Calculated properties

Calculations on one Cl atom on free-standing graphene with an O-substituted divacancy (4 rim atoms replaced) with RPBE-D3(0) on r²SCAN+rVV10 geometries (remark: r2SCAN+rVV10 missed the one such barrier measured; bonds of the sheet break open; the atom probably desorbs more easily than it passes; partly strain, at r2SCAN+rVV10's lattice constant) yield a barrier height for translocation through the sheet starting from where it lands of 2.28 eV.

Calculations on the reaction GaCH3(g) + H* → GaH(CH3)* (insertion in a surface bond) at a surface Ge atom on Ge(111) surface with H termination (1.25 nm² cell) with HSE06-D3(BJ)//r²SCAN+rVV10 with a CCSD(T) cluster correction (remark: not checked against measurements) yield a transition-state energy relative to the adsorbed state of 0.91 eV, an ETS relative to separated reactants of 0.55 eV, a barrier for the reverse reaction of 1.95 eV and an Ea,overall (largest energy increase from any state to a later one) of 0.91 eV.